First-principles data

Crystal & Case & Method & Remark & Result \\
\hline
HCl + Si(OH)3(NH2) reaction yielding NH3 + SiCl(OH)3 in water & undissociated molecules at 1 mol/L in pure water, no explicit solvent & ωB97M-V/SMD//B3LYP-D4 & checked against only a few measurements & Δ_rG(25 °C) -34.6 kJ/mol; electronic energy change of the reaction -38.4 kJ/mol \\
conversion of Zn(OH)(OSn(OH)3)(H2O)2 into SnF(OH)3 and Zn(OH)2(H2O)2 by reaction with HF in water & undissociated molecules at 1 mol/L in pure water, no explicit solvent & ωB97M-V/SMD//B3LYP-D4 & checked against only a few measurements; the continuum hydrates HF too weakly & Δ_rG(25 °C) -26.1 kJ/mol; electronic energy change of the reaction 7.5 kJ/mol \\
H2O2 + GeH(OH)(GeH3)2 reaction yielding H2O + Ge(OH)2(GeH3)2 in water & undissociated molecules at 1 mol/L in pure water, no explicit solvent & DLPNO-CCSD(T)/CBS//B3LYP-D4 plus ωB97M-V/SMD solvation & checked against only a few measurements & Δ_rG(25 °C) -385.4 kJ/mol \\
reaction H3PO4 + SiF(OH)3 → HF + Si(OH)3(OP(O)(OH)2) in water & undissociated molecules at 1 mol/L in pure water, no explicit solvent & ωB97M-V/SMD//B3LYP-D4 & checked against only a few measurements; the continuum hydrates HF too weakly & Δ_rG(25 °C) 41.6 kJ/mol; electronic energy change of the reaction 28.7 kJ/mol \\
aqueous reaction H3PO4 + H8O13Si8 (SMILES O[Si]12O[SiH]3O[SiH]4O[SiH]5O[SiH](O3)O[SiH](O[SiH](O5)O[SiH](O4)O1)O2) → H11O17PSi8 (SMILES O=P(O)(O)O[Si]1(O)O[SiH]2O[SiH]3O[SiH](O)O[SiH]4O[SiH](O3)O[SiH](O2)O[SiH](O4)O1) & undissociated molecules at 1 mol/L in pure water, no explicit solvent & r²SCAN-D4/SMD//B3LYP-D4 & checked against only a few measurements & Δ_rG(25 °C) 21.9 kJ/mol \\
H2O2 + Ge(SiH3)3(SiH2OH) reaction yielding H2O + Ge(SiH3)3(OSiH2OH) in water & undissociated molecules at 1 mol/L in pure water, no explicit solvent & PBE0-D3(BJ)/SMD//B3LYP-D4 & checked against only a few measurements & Δ_rG(25 °C) -410.6 kJ/mol \\
SiF2(SiH3)2 + H2O2 reaction yielding SiF2(SiH3)(OSiH3) + H2O in water & undissociated molecules at 1 mol/L in pure water, no explicit solvent & DLPNO-CCSD(T)/CBS//B3LYP-D4 plus ωB97M-V/SMD solvation & checked against only a few measurements & Δ_rG(25 °C) -560.7 kJ/mol \\
HF + SiHF2(GeH3) reaction yielding SiF3(GeH3) + H2 in water & undissociated molecules at 1 mol/L in pure water, no explicit solvent & ωB97M-V/C-PCM//B3LYP-D4 & checked against only a few measurements & Δ_rG(25 °C) -124.8 kJ/mol \\
the aqueous reaction HF + Sc(OH)2(OScF2(H2O))(H2O) → ScF3(H2O) + Sc(OH)3(H2O) & undissociated molecules at 1 mol/L in pure water, no explicit solvent & DLPNO-CCSD(T)/CBS//B3LYP-D4 plus ωB97M-V/SMD solvation & checked against only a few measurements; the continuum hydrates HF too weakly & Δ_rG(25 °C) -24.9 kJ/mol \\
reaction Si(OH)3(N(CH3)2) + H2O = CH3(NHCH3) + Si(OH)4 (aqueous, as written) & undissociated molecules at 1 mol/L in pure water, no explicit solvent & PBE0-D3(BJ)/SMD//B3LYP-D4 & checked against only a few measurements & Δ_rG(25 °C) -60.9 kJ/mol \\
HF + SiH(SiH3)2(SiH2OH) reaction yielding SiH2F(OH) + SiH2(SiH3)2 in water & undissociated molecules at 1 mol/L in pure water, no explicit solvent & ωB97M-V/C-PCM//B3LYP-D4 & checked against only a few measurements & Δ_rG(25 °C) -145.3 kJ/mol \\
the aqueous reaction H2O2 + SiBr(SiH3)3 → HBr + Si(OOH)(SiH3)3 & undissociated molecules at 1 mol/L in pure water, no explicit solvent & PBE0-D3(BJ)/SMD//B3LYP-D4 & checked against only a few measurements & Δ_rG(25 °C) 49.3 kJ/mol \\
HCl + GeCl2(OH)(OGeH3) reaction yielding GeH3(OH) + GeCl3(OH) in water & undissociated molecules at 1 mol/L in pure water, no explicit solvent & r²SCAN-D4/SMD//B3LYP-D4 & checked against only a few measurements & Δ_rG(25 °C) -19.7 kJ/mol \\
H2O + GeF(GeH3)3 reaction yielding GeH4 + GeF(OH)(GeH3)2 in water & undissociated molecules at 1 mol/L in pure water, no explicit solvent & PBE0-D3(BJ)/SMD//B3LYP-D4 & checked against only a few measurements & Δ_rG(25 °C) -0.2 kJ/mol \\
CH3C(O)OOH + GeH3(GeH3) reaction yielding CH3COOH + GeH2(OH)(GeH3) in water & undissociated molecules at 1 mol/L in pure water, no explicit solvent & ωB97M-V/C-PCM//B3LYP-D4 & checked against only a few measurements & Δ_rG(25 °C) -346.5 kJ/mol \\
Si(CH3)2(NH2)(NHSiH3) + H2O reaction yielding Si(OH)(CH3)2(NH2) + SiH3(NH2) in water & undissociated molecules at 1 mol/L in pure water, no explicit solvent & LC-ωPBE-D3(BJ)/SMD//B3LYP-D4 & checked against only a few measurements & Δ_rG(25 °C) -37.1 kJ/mol \\
the aqueous reaction HF + GeH2F(SiH3) → GeHF2(SiH3) + H2 & undissociated molecules at 1 mol/L in pure water, no explicit solvent & ωB97M-V/C-PCM//B3LYP-D4 & checked against only a few measurements & Δ_rG(25 °C) -46.0 kJ/mol \\
aqueous reaction Si(OH)2(OSiH3)(CH(CH3)2) + HF → SiF(OH)2(CH(CH3)2) + SiH3(OH) & undissociated molecules at 1 mol/L in pure water, no explicit solvent & LC-ωPBE-D3(BJ)/SMD//B3LYP-D4 & checked against only a few measurements; the continuum hydrates HF too weakly & Δ_rG(25 °C) -27.9 kJ/mol \\
aqueous H2O2 + Ti(OH)3(OSi(OH)3) reaction that gives Ti(OH)3(OOH) + Si(OH)4 & undissociated molecules at 1 mol/L in pure water, no explicit solvent & PBE0-D3(BJ)/SMD//B3LYP-D4 & checked against only a few measurements & Δ_rG(25 °C) 5.3 kJ/mol \\
SiF3(CH3) + HF reaction yielding CH4 + SiF4 in water & undissociated molecules at 1 mol/L in pure water, no explicit solvent & ωB97M-V/SMD//B3LYP-D4 & checked against only a few measurements; the continuum hydrates HF too weakly & Δ_rG(25 °C) -93.1 kJ/mol; electronic energy change of the reaction -92.0 kJ/mol \\
aqueous HCl + SiF3(N(SiH3)2) reaction that gives SiF3Cl + SiH3(NHSiH3) & undissociated molecules at 1 mol/L in pure water, no explicit solvent & LC-ωPBE-D3(BJ)/SMD//B3LYP-D4 & checked against only a few measurements & Δ_rG(25 °C) -3.0 kJ/mol \\
the aqueous reaction HF + Si(OH)(SiH3)3 → SiF(OH)(SiH3)2 + SiH4 & undissociated molecules at 1 mol/L in pure water, no explicit solvent & PBE0-D3(BJ)/SMD//B3LYP-D4 & checked against only a few measurements; the continuum hydrates HF too weakly & Δ_rG(25 °C) -108.3 kJ/mol \\
the aqueous reaction HBr + W(O)2(OH)(OW(O)2(OH)) → W(O)2Br(OH) + W(O)2(OH)2 & undissociated molecules at 1 mol/L in pure water, no explicit solvent & PBE0-D3(BJ)/SMD//B3LYP-D4 & checked against only a few measurements & Δ_rG(25 °C) -7.5 kJ/mol \\
aqueous reaction HF + H14Si9 (SMILES [SiH2]1[SiH]2[SiH2][SiH]3[SiH2][SiH]1[SiH2][SiH]3[SiH2]2) → H13FSi9 (SMILES F[Si]12[SiH2][SiH]3[SiH2][SiH]([SiH2][SiH]1[SiH2]3)[SiH2]2) + H2 & undissociated molecules at 1 mol/L in pure water, no explicit solvent & PBE0-D3(BJ)/SMD//B3LYP-D4 & checked against only a few measurements; the continuum hydrates HF too weakly & Δ_rG(25 °C) -58.8 kJ/mol \\